Computed values

Crystal, Space group, Functional, Result
CaHg2Sb, Cmcm, the RPA on formation and cohesion (on PBEsol's orbitals), RPA cohesive energy 1.68 eV/atom; RPA formation energy -0.46 eV/atom
BaCdSn, P63/mmc, the RPA on formation and cohesion (on PBEsol's orbitals), RPA cohesive energy 2.55 eV/atom
Cu3AlS4, P-43m, the RPA on formation and cohesion (on PBEsol's orbitals), RPA cohesive energy 3.54 eV/atom; RPA formation energy -0.59 eV/atom
Pd6Sn2B, Fm-3m, the RPA on formation and cohesion (on PBEsol's orbitals), RPA cohesive energy 4.14 eV/atom
LiMgGa2, I4/mmm, the RPA on formation and cohesion (on PBEsol's orbitals), RPA cohesive energy 2.26 eV/atom; RPA formation energy -0.23 eV/atom
SrPd, Cmcm, the RPA on formation and cohesion (on PBEsol's orbitals), RPA cohesive energy 3.11 eV/atom; RPA formation energy -0.59 eV/atom
ScPd2Pb, Fm-3m, the RPA on formation and cohesion (on PBE's orbitals), RPA cohesive energy 4.15 eV/atom; RPA formation energy -0.75 eV/atom
YCu4In, F-43m, the RPA on formation and cohesion (on PBEsol's orbitals), RPA cohesive energy 3.56 eV/atom
Li2PdGe2, I41/amd, the RPA on formation and cohesion (on PBEsol's orbitals), RPA cohesive energy 3.17 eV/atom; RPA formation energy -0.41 eV/atom
Ti2TcHg, P4/mmm, the RPA on formation and cohesion (on PBEsol's orbitals), RPA cohesive energy 4.34 eV/atom
NaLi5B2N4, P2/m, the RPA on formation and cohesion (on PBEsol's orbitals), RPA cohesive energy 4.06 eV/atom; RPA formation energy -0.84 eV/atom